DFT results

| Formula | Case | Functional | Remark | Core-level Zr 3d5/2 binding-energy shift (relative to the substrate's own line) [eV] |
|---|---|---|---|---|
| OH-terminated m-ZrO2(-111) (4.5 bridging OH nm⁻²) | surface Zr atom (bonded to 6 O, and to O of the adsorbate; 1.3 Å below the adsorbate-free surface's top heavy atom) beside intact adsorbed H2O, adsorbed at an areal density of 0.75/nm² | PBEsol ΔSCF on r2SCAN+rVV10 geometries | its lab check passed, but had no case like this; a bond of the surface opens; less sure for a transition metal in a compound | 0.31 |